DFT results

formula	case	method	remark	result
amorphous ternary oxide containing indium and zinc in a mole ratio of 5 to 1	In atom (with a share of the trapped electrons; neighbours O at 2.06, 2.06, 2.15 and 2.41 Å; nearest metal In at 2.83 Å; 4.22 Å from the defect) at interstitial H (charge -1; as a hydroxyl; nearest metals In at 2.6 Å, In at 3.0 Å, In at 3.0 Å, In at 3.3 Å and In at 3.3 Å)	r2SCAN ΔSCF	not checked against measurements; a learned potential made the glass; the structure isn't a minimum in HSE06; it may ionize in a larger cell; metals trap two of the electrons, and in HSE06 such forms are almost never as stable as charge +1; includes a lasting rearrangement of the glass; without the cell's charged background, about 0.2 eV higher per unit of positive charge	core-level In 3d binding-energy shift (relative to its element's mean in the defect-free film) -0.55 eV
non-crystalline In–Ga–Zn oxide with [In]:[Ga]:[Zn] = 2:3:1	metal atom (of those within 4 Å) whose 1s level changes most at interstitial H (charge +1)	r2SCAN ΔSCF	not checked against measurements; a learned potential made the glass; without the cell's charged background, about 0.2 eV higher per unit of positive charge; some sites aren't minima in HSE06; some sites include a lasting rearrangement of the glass	core-level In 3d binding-energy shift (relative to its element's mean in the defect-free film, mean over 12 sites where that is In) 0.15 eV; core-level In 3d binding-energy shift (relative to its element's mean in the defect-free film, lowest of 12 sites where that is In) -0.21 eV; core-level In 3d binding-energy shift (relative to its element's mean in the defect-free film, highest of 12 sites where that is In) 0.65 eV; core-level In 3d binding-energy shift (relative to its element's mean in the defect-free film, mean over the 3 sites where it's bonded to 5 O) 0.33 eV; core-level In 3d binding-energy shift (relative to its element's mean in the defect-free film, mean over the 8 sites where it's bonded to 6 O) 0.10 eV
amorphous In-Ga-Zn oxide (In:Ga:Zn = 1:3:2)	In atom (with a share of the trapped electrons; neighbours O at 2.12, 2.14, 2.21 and 2.33 Å; nearest metal In at 2.91 Å; 1.77 Å from the defect) at an O vacancy (charge 0; the missing O was bonded to 2 In and 1 Ga; nearest metals In at 1.3 Å, In at 1.8 Å, Ga at 2.9 Å, Zn at 3.3 Å and Zn at 3.5 Å)	HSE06 ΔSCF on r2SCAN geometries	not checked against measurements; a learned potential made the glass	core-level In 3d binding-energy shift (relative to its element's mean in the defect-free film) -0.27 eV
non-crystalline InGaZnO4	In atom (with a share of the trapped electrons; neighbours O at 2.18, 2.48 and 2.50 Å; nearest metal Zn at 3.24 Å; 2.26 Å from the defect) at an O vacancy holding two H (charge 0; as one H on metal and a hydroxyl; the missing O was bonded to 3 In; nearest metals In at 2.0 Å, In at 2.2 Å, In at 2.3 Å, Zn at 3.0 Å and In at 3.2 Å)	r2SCAN ΔSCF	not checked against measurements; a learned potential made the glass; includes a lasting rearrangement of the glass	core-level In 3d binding-energy shift (relative to its element's mean in the defect-free film) -0.48 eV
non-crystalline In–Ga–Zn oxide with [In]:[Ga]:[Zn] = 4:1:1	In atom (with a share of the trapped electrons; neighbours O at 2.08, 2.18, 2.21 and 2.23 Å; nearest metal In at 2.99 Å; 1.88 Å from the defect) at an O vacancy with one H 4.0 Å away (charge -1; as H on metal; the missing O was bonded to 4 In; the metals nearest to the vacant site are In at 1.7 Å, In at 1.9 Å, In at 2.0 Å, Zn at 3.7 Å and Ga at 3.8 Å)	r2SCAN ΔSCF	not checked against measurements; a learned potential made the glass; metals trap two of the electrons, and in HSE06 such forms are almost never as stable as charge +1; without the cell's charged background, about 0.2 eV higher per unit of positive charge	core-level In 3d binding-energy shift (relative to its element's mean in the defect-free film) 0.10 eV
amorphous ternary oxide containing indium and gallium in a mole ratio of 1 to 1	In atom (neighbours O at 2.09, 2.10, 2.13, 2.14, 2.26 and 2.28 Å; nearest metal Ga at 2.99 Å), pristine structure from quench run 5	r2SCAN ΔSCF	not checked against measurements; a learned potential made the glass	core-level In 3d binding-energy shift (relative to its element's mean in the defect-free film) -0.74 eV
non-crystalline In–Ga–Zn oxide with [In]:[Ga]:[Zn] = 1:1:4	metal with a share of the trapped electrons at interstitial H (charge -1; with two electrons trapped on metals)	LAK ΔSCF on r2SCAN geometries	not checked against measurements; a learned potential made the glass; without the cell's charged background, about 0.2 eV higher per unit of positive charge; some sites may ionize in a larger cell; some sites aren't minima in HSE06; some sites include a lasting rearrangement of the glass; most sites are probably less stable than at charge +1	core-level In 3d binding-energy shift (relative to its element's mean in the defect-free film, mean over 26 sites where that is In) -0.47 eV; core-level In 3d binding-energy shift (relative to its element's mean in the defect-free film, lowest of 26 sites where that is In) -0.84 eV; core-level In 3d binding-energy shift (relative to its element's mean in the defect-free film, highest of 26 sites where that is In) 0.14 eV; core-level In 3d binding-energy shift (relative to its element's mean in the defect-free film, mean over the 12 sites where it's bonded to 3 O) -0.39 eV; core-level In 3d binding-energy shift (relative to its element's mean in the defect-free film, mean over the 10 sites where it's bonded to 4 O) -0.49 eV; core-level In 3d binding-energy shift (relative to its element's mean in the defect-free film, mean over the 3 sites where it's bonded to 5 O) -0.67 eV
amorphous ternary oxide containing indium and zinc in a mole ratio of 2 to 1	In atom (neighbours O at 2.04, 2.14, 2.16, 2.16 and 2.17 Å; nearest metal Zn at 3.18 Å), pristine structure from quench run 6	r2SCAN ΔSCF	not checked against measurements; a learned potential made the glass	core-level In 3d binding-energy shift (relative to its element's mean in the defect-free film) 0.09 eV
non-crystalline In2O3	In atom (neighbours O at 2.09, 2.19, 2.21, 2.22 and 2.29 Å; H at 1.87 Å; nearest metal In at 3.02 Å; 1.87 Å from the defect) at an O vacancy with one H 2.6 Å away (charge -1; as H on metal; the missing O was bonded to 4 In; the metals nearest to the vacant site are In at 1.8 Å, In at 2.1 Å, In at 2.3 Å, In at 3.0 Å and In at 3.9 Å)	r2SCAN ΔSCF	not checked against measurements; a learned potential made the glass; it may ionize in a larger cell; metals trap two of the electrons, and in HSE06 such forms are almost never as stable as charge +1; without the cell's charged background, about 0.2 eV higher per unit of positive charge	core-level In 3d binding-energy shift (relative to its element's mean in the defect-free film) -0.25 eV